Computed values

crystal; symmetry; system; theory; remark; me* [m_e]
YSc₂AlN₄; #139; -; revPBE; -; 0.27
Mg2CdWSe6; Imm2; -; DFT (r2SCAN); -; 0.33
PbSrTi₂O₆; #99; -; WC; doubtful; 0.60
Ga3InAs3Sb; Cm; -; DFT (r2SCAN); -; 0.03
ordered Ba₀.₅Sr₀.₅TiO₃; #123; -; DFT (LDA); -; 0.53
Mg4SnO5; R-3m; -; DFT-PBE; -; 0.74
ordered Mg₀.₅Zn₀.₅SnO₃; #146; pressure: 2 GPa; DFT-PBEsol; -; 0.24
ordered Al₀.₁₂₅In₀.₁₂₅Ga₀.₇₅As; #121; -; DFT (LDA); -; 0.03
Sr₂HfSnO₆; #123; -; DFT-PBE; doubtful; 0.31
Sr₂Ca₂As₂O; #35; under biaxial strain of -2% in the (100) plane; DFT (r2SCAN); -; 0.29
B₅Sb₃As₂; #44; -; DFT-PBEsol; -; 0.30
chalcopyrite LiGaTe₂; #122; -; DFT (r2SCAN); -; 0.50
NaGdTi2O6; I-42m; -; DFT-PBEsol; doubtful; 1.03
CdSnO₂; #99; -; PBEsol+D3; -; 0.35
Ba₂SrTi₃O₉; #123; ε_[100] = -4.5%, uniaxial; DFT-PBE; -; 0.58
Na₂O; #224; with the lattice vectors of Ag₂O; WC; -; 0.25
ordered Sc₀.₇₅In₀.₂₅N; #12; under biaxial strain of -1% in the (001) plane; DFT-PBE; -; 0.45
Sn2Si3C5; Cm; -; PW91; -; 0.30
In2Ga2SSe3; P3m1; -2% biaxial strain in the (0001) plane; PBE+D3(BJ); -; 0.13
ordered MgTi₀.₅Hf₀.₅O₃; #146; -; DFT-PBEsol; doubtful; 3.61
ordered In₀.₂Ga₀.₈N; #160; under +1.5% shear between [112̄0] and [11̄00]; DFT-PBE; -; 0.09
BaSrZr2O6; Pmm2; -1.5% uniaxial strain along [010]; DFT-PBEsol; -; 0.77
Ga4AlAs5; Cm; -; DFT-PBE; -; 0.03
Sr₂TiMnO₆; #225; under +5.4% shear between [001] and [110]; DFT (LDA); doubtful: the result may have an error that comes from the set-up or the analysis; 0.48
Sn7ZnO8; Cm; -2% uniaxial strain along [100]; DFT (LDA); -; 0.44
ordered SrTi₀.₅Zr₀.₅O₃; #123; with the lattice vectors of Sr₂HfZrO₆; DFT (r2SCAN); doubtful; 0.78
t-ZrO₂; -; pressure: 2.5 GPa; DFT-PBEsol; -; 0.74
Sc2InAlN4; Cmmm; -; DFT-PBE; doubtful; 0.29
BSbO₄; #181; -; DFT-PBEsol; -; 0.42
In₂GeSiO₇; #8; -3% biaxial strain in (001), no Poisson relaxation; DFT-PBEsol; -; 0.31
Ga4HfGeSi2O14; Cm; -; DFT-PBEsol; -; 0.36
ScGe₂SbTe₅; #156; -; GLLB-SC; -; 0.58